Ge3As2Se6 [R-3m], (0001) surface, ending in Se over As by r²SCAN+rVV10 → surface energy γ 0.17 J/m2
Ba3Al2As4 [Pnma], (101) surface, ending in 2 Ba over BaAs by r²SCAN+rVV10 → surface energy γ 0.65 J/m2
V2C [Pbcn], (001) surface, ending in V over C by r²SCAN → surface energy γ 3.34 J/m2
CaNiSi2O6 [C2/c], (110) surface, ending in O (out of SiO2) over SiO (out of SiO2) and O by r²SCAN+U → surface energy γ 1.09 J/m2